Compound & Symmetry & System & Method & Minimum plasma energy over polarizations [eV] & Median-to-maximum ratio of the plasma frequencies along the three principal axes & Reflectance at 633 nm [%] & −ε′/ε″ (633 nm) & CIE 1976 lightness (L*) & red–green coordinate a* \\
\hline
Ni12Sn3Te2 & I4mm & wavelength: 633, thickness: 10 & DFT-r2SCAN & 1.16 & 1 & 66 & 0.63 & 82 & -1 \\